Computed values

formula & symmetry & case & method & remark & result \\
\hline
Cr-Fe-Hg-Zn compound CrFeHgZn & P4mm, tetragonal & under 2 GPa & RPBE & not the ground state; doubtful: it relaxed to a cell whose proportions differ from the given one's by over 8% & net magnetic moment μ 1.57 Bohr magnetons per atom \\
Ba2CuTlO5 & P4/mmm & +3% biaxial strain in the (001) plane & DFT-PBE & - & strain-induced change in total energy 11.51 meV/atom; mean in-plane stress (negative in compression) 3.630 GPa \\
Fe-Co-Pt compound Fe2Co3Pt & Cmmm, orthorhombic & - & DFT-PBEsol & - & net magnetic moment μ 1.81 Bohr magnetons per atom \\
magnesium cadmium zinc oxide (MgCd2ZnO4) & Pm, monoclinic & [100]–[010] shear strain: +3.6% & MACE-MPA-0 (machine-learned potential) & - & strain-induced change in total energy 1.502 meV/atom; shearing stress (τ) 0.926 GPa \\